Calculated properties

crystal & symmetry & case & theory & remark & e²qQ/h for ¹⁷O [MHz] \\
\hline
monoclinic HfO2 & P21/c & Al on Hf's site next to Lu on Hf's site, charge -1, spin 1/2, about C1 symmetry, nucleus: O with 3 Hf at 2.04 to 2.13 Å, 4.92 Å from the atom with the most spin & PBEsol on HSE06 geometries & this charge is never the stable one; the sign means little, as η is near 1 & -0.41 \\